ωB97M-V//ωB97X-D3(BJ) predicts that gaseous Co(tBu-dad)2 (name: bis(1,4-di-tert-butyl-1,4-diazabutadiene)cobalt) (remark: spin-contaminated) has a N 2p character of the vertically ionized orbital of 47 %, a C 2p character of the vertically ionized orbital of 43 %, a Co 3d character of the vertically ionized orbital of 5 % and an RMS radius of the orbital vacated by vertical ionization of 1.9 Å.